Simulation summary

Q: What does PBEsol give for the (100) facet of YFe2GeP [I4mm] (thickness t = 7.7 Å)?
A: The average nearest-neighbor distance ⟨dNN⟩ is 2.348 Å, the distance between the top and bottom atomic planes of the slab is 6.338 Å and the shortest interatomic distance is 2.157 Å.

Task: estimate the HSE06 result for the (010) facet of Pd2NiTe2 [Ibam] (thickness t = 16.9 Å) (remark: doubtful: it includes the strain energy of another functional's geometry).
Answer: surface energy 0.18 J/m^2

Task: estimate the r2SCAN result for Si_P (site 7 of 7) in In4Ga3P7 [R3m] (1 out of 21).
Answer: energy of substitution 1.93 eV

Task: estimate the r2SCAN result for K2WCl4Br2 [I4/m].
Answer: a-axis lattice constant 6.919 Å and c 10.55 Å

Task: estimate the r2SCAN result for Br_S in TaNb4Se2S2 [C2/m] (1 out of 6).
Answer: energy of substitution 2.19 eV

Task: estimate the PBEsol result for the (11-20) facet of BaPdP [P63/mmc] (thickness t = 10.4 Å).
Answer: surface energy 0.94 J/m^2

Q: What does PBEsol give for Mn substituting for Ir in NaPbIrH6 [F-43m] (1 in 4)?
A: The energy of substitution is 2.39 eV.

Task: estimate the r2SCAN result for Ag2CdO4 [I41/a] (remark: doubtful).
Answer: hole conductivity effective mass (directional harmonic mean) 1.999 m_e